At the MACE-MPA-0 (machine-learned potential) level, Sn2GeSiO8 (Pmmm) shows a volume of 11 Å³ per atom.

According to DFT-PBEsol, a Sb_Sn center in stannite Cu2CdSnSe4 (I-42m) (1 out of 4) has a substitution energy of 1.1 eV.

According to DFT-PBE, a N_S center in CdZnSSe (P3m1) (1 in every 9, with -1% equibiaxial strain parallel to (0001) in the ordered crystal's frame) (remark: doubtful) has a net spin moment of the cell of 0.384 μB and a largest spin moment on one atom of 0.069 μB.

According to hybrid DFT (HSE06), Al6As5P(10-10) (P31m) (film thickness 18.1 Å) has an ionization potential of 5.8 eV.

At the hybrid DFT (HSE06) level, GaAlNP(11-20) (P3m1) (film thickness 8.9 Å) shows an ionization potential of 5.6 eV.

According to MS2, KTaS3 (R3m) has a hole mass (harmonic mean over directions) of 0.687 m_e.

At the HSE06@PBE level, a sheet of AlOCl (Pmmn) (2 layers thick) shows a calculated band gap of 7.5 eV.

At the DFT (r2SCAN) level, Zn2SiGeP4 (I-4) shows a mean electron effective mass of 0.48 electron masses.

According to DFT-PBE, TiW2(11-20) (P-3m1) (film thickness 6.7 Å) has a density of states within about 0.2 eV of the Fermi level of 1.144 states/eV per atom.

According to PET-OMat-S (machine-learned potential), an As_Sn center in half-Heusler ScAuSn (F-43m) (1 out of 8) has a substitution energy of 0.5 eV.

According to BLYP, ordered Hf0.5Zr0.5O2(010) (Pc) (film thickness 5.0 Å) has an ionization potential of 7.1 eV.

According to DFT-PBEsol, Y2Pd2Pb (P4/mbm) has a calculated band gap of 0.0 eV.

According to PBE+D3, a neutral V_O center (site 1 of 3) in ordered Sn0.75Ge0.25O2 (Immm) (24-atom simulation cell, with respect to the elemental phases) (remark: doubtful: it includes the strain energy of another functional's geometry) has a formation energy of 3.6 eV.

At the RPBE level, a neutral Ge_Si center (site 2 of 8) in GeSi2 (Cm) (24-atom supercell, Si-rich conditions) (remark: doubtful: it includes the strain energy of another functional's geometry) shows a formation energy of 0.0 eV.

According to DFT-PBE, a (11-20) film of PdAu (t ≈ 8 Å, outermost Au atoms replaced with Ag) has a work function of 4.4 eV.

At the DFT-PBEsol level, a S_Te center in wurtzite MgTe (P63mc) (1 out of 18) shows a lattice constant a of 4.531 Å, a lattice constant c of 7.355 Å, a mean distance from the doped site to its 4 nearest neighbours of 2.504 Å and a change in volume per atom of -2.168 %.

According to DFT (LDA), ferroelectric orthorhombic HfO2 (remark: doubtful: it includes the strain energy of another functional's geometry) has a formation energy of -4.0 eV per atom. Experimentally, HfO2 (monoclinic, P21/c) has a formation enthalpy of -1144.7 kJ/mol (298 K).

According to DFT-PBEsol, MnFe2Co (P4mm) has a volume of 11 Å³ per atom.

According to DFT-PBEsol, TiNbO4 (Pmma) has a density of states within about 0.4 eV of the Fermi level of 0.596 states/eV per atom.

According to MACE-MPA-0 (machine-learned potential), Al5Ga3PAs7 (Cm) has a formation energy of -0.4 eV per atom.

According to DFT-PBEsol, ordered Mg0.5Zn0.5O (P4/mmm) has a highest zone-centre vibration of the computed cell of 498.6 cm⁻¹ and an energy of mixing from MgO and ZnO in the Fm-3m structure of -8.209 meV/atom.

According to DFT-PBE, NbSiC2 (P3m1) (remark: doubtful: the average over energy may be far from the value at the Fermi level itself, and can even change the other way) has a density of states within about 0.4 eV of the Fermi level of 0.325 states/eV per atom.

At the MACE-MPA-0+D3(BJ) (machine-learned potential) level, orthorhombic LaScO3(001) (film thickness 11.3 Å) shows a surface energy of 1.5 J/m².

At the rev-vdW-DF2 level, a sheet of tetragonal FeTe (P4/nmm) (1-layer slab) shows a largest spin moment on one atom of 1.842 μB.